Simulation summary

CoSi2 (Fm-3m), free-standing 0.85 nm diameter [100] nanowire, Co8Si16 per period, 24 atoms in total by DFT (r2SCAN) → fractional coordination loss 1 − ⟨Z⟩/Z_bulk of the ideal cut (neighbors within 2.76 Å) 27 %, share of atoms with fewer nearest neighbours than in the bulk (ideal cut) 75 %
NiAl (Pm-3m), free-standing 0.47 nm diameter [110] nanowire, 6 atoms per repeat, as Al3Ni3 by DFT (r2SCAN) → fractional coordination loss 1 − ⟨Z⟩/Z_bulk of the ideal cut (neighbors within 2.97 Å) 57 %, share of atoms with fewer nearest neighbours than in the bulk (ideal cut) 100 %
RhSi (P213), free-standing 0.86 nm diameter [110] nanowire, 30 atoms per repeat, as Rh15Si15 by DFT (r2SCAN) → fractional coordination loss 1 − ⟨Z⟩/Z_bulk of the ideal cut (neighbors within 2.98 Å) 29 %, share of atoms with fewer nearest neighbours than in the bulk (ideal cut) 80 %
Os (P6_3/mmc), free-standing 0.63 nm diameter [2-1-10] nanowire, 6 atoms in one repeat length by DFT (r2SCAN) → fractional coordination loss 1 − ⟨Z⟩/Z_bulk of the ideal cut (neighbors within 3.21 Å) 39 %, share of atoms with fewer nearest neighbours than in the bulk (ideal cut) 100 %